trigonal B2 Rh2 V1 in P3₁ was studied in r2SCAN (remark: the magnetic order is undecided), where its maximum atomic magnetic moment μ_max equals 0.63 μ_B, its saturation magnetic polarisation J_s equals 0.00 T, its Fermi-level spin polarization magnitude equals 0.0 % and its energy change from FM to the most stable non-FM ordering equals -4 meV per magnetic atom.
Na3SrNiGe in P21/m was studied in r2SCAN (remark: the magnetic order is undecided), where its maximum atomic magnetic moment μ_max equals 0.19 μ_B, its saturation magnetic polarisation J_s equals 0.00 T, its Fermi-level spin polarization magnitude equals 0.0 % and its energy change from FM to the most stable non-FM ordering equals -1 meV per magnetic atom.
YCoH3 in Pm-3m was studied in r2SCAN, where its maximum atomic magnetic moment μ_max equals 0.84 μ_B, its saturation magnetic polarisation J_s equals 0.00 T, its Fermi-level spin polarization magnitude equals 0.0 % and its energy change from FM to the most stable non-FM ordering equals -66 meV per magnetic atom.
tetragonal Au2 H4 Li1 V3 in P4/mmm was studied in r2SCAN, where its maximum atomic magnetic moment μ_max equals 1.51 μ_B, its saturation magnetic polarisation J_s equals 0.00 T and its Fermi-level spin polarization magnitude equals 0.0 %.
Within r2SCAN, cubic C1 Ge1 Mn3 in Pm3̄m is found to have a maximum atomic magnetic moment μ_max of 3.00 μ_B, a saturation magnetic polarisation J_s of 0.00 T, a Fermi-level spin polarization magnitude of 0.0 % and an energy change from FM to the most stable non-FM ordering of -57 meV per magnetic atom.
Within r2SCAN, Li6NiSi2 in R-3m is found to have a maximum atomic magnetic moment μ_max of 0.43 μ_B, a saturation magnetic polarisation J_s of 0.00 T, a Fermi-level spin polarization magnitude of 0.0 % and an energy change from FM to the most stable non-FM ordering of -12.6 meV per magnetic atom.
Within r2SCAN, hexagonal Ru2 Te1 Y2 in P6₃/mmc (remark: the magnetic order is undecided) is found to have a maximum atomic magnetic moment μ_max of 0.20 μ_B, a saturation magnetic polarisation J_s of 0.00 T, a Fermi-level spin polarization magnitude of 0.0 % and an energy change from FM to the most stable non-FM ordering of -3 meV per magnetic atom.
Within r2SCAN, Ti2H in Pmmm (remark: the magnetic order is undecided) is found to have a maximum atomic magnetic moment μ_max of 0.28 μ_B, a saturation magnetic polarisation J_s of 0.00 T and a Fermi-level spin polarization magnitude of 0.0 %.
orthorhombic Ba1 Mn2 O6 Sm1 in Imm2 was studied in r2SCAN (remark: 4f moments left out), where its maximum atomic magnetic moment μ_max equals 3.01 μ_B, its saturation magnetic polarisation J_s equals 0.70 T and its Fermi-level spin polarization magnitude equals 100 %.
Ni3InSnS2 in R-3m was studied in r2SCAN (remark: the magnetic order is undecided), where its maximum atomic magnetic moment μ_max equals 0.08 μ_B, its saturation magnetic polarisation J_s equals 0.03 T, its Fermi-level spin polarization magnitude equals 8 % and its energy change from FM to the most stable non-FM ordering equals 0.0 meV per magnetic atom.
L21 Rh₂MnAl was studied in r2SCAN, where its maximum atomic magnetic moment μ_max equals 3.88 μ_B, its saturation magnetic polarisation J_s equals 0.00 T, its Fermi-level spin polarization magnitude equals 0.0 % and its energy change from FM to the most stable non-FM ordering equals -20 meV per magnetic atom.
MgNiF4 in Cmmm was studied in r2SCAN+U, where its maximum atomic magnetic moment μ_max equals 1.76 μ_B, its saturation magnetic polarisation J_s equals 0.00 T and its energy change from FM to the most stable non-FM ordering equals -1 meV per magnetic atom.